First-principles data

Compound  Symmetry  Method  Remark  ΔEf [eV per atom]
HfNbS2Te2  P2/m  DFT (PBEsol)  doubtful: it includes the strain energy of another functional's geometry  -0.98
Ta2Mo4BC3  Amm2  TM  -  -0.03
Zr3RhCu2Al3  P-62m  vdW-DF3-opt1  doubtful: it includes the strain energy of another functional's geometry  -0.61
Zn2VO4  C2/m  optB88-vdW  doubtful: it includes the strain energy of another functional's geometry  -2.00